DFT results

- In3GaPAs3 [Pmm2]: PET-OMAD-S (machine-learned potential) formation energy -0.2 eV per atom
- Ca6BiSiN2 [Fm-3m]: r²SCAN formation energy -1.0 eV per atom
- hexagonal CaCdAsCl [P-6m2, #187]: PW91 formation energy -1.2 eV per atom
- In5Sc3N8 [P-4]: PBEsol formation energy -0.7 eV per atom
- rhombohedral ReMnPt4Ga2 [R-3m, #166]: r²SCAN (remark: doubtful: it includes the strain energy of another functional's geometry) formation energy -0.3 eV per atom
- IrCo2NiSi4 [Pm]: LDA (remark: doubtful: it includes the strain energy of another functional's geometry) formation energy -0.7 eV per atom
- monoclinic YInAlN3 [C2/m, #12]: PBE (remark: doubtful: it includes the strain energy of another functional's geometry) formation energy -0.8 eV per atom
- FeGe2 [P4/mmm]: PBE formation energy 0.0 eV per atom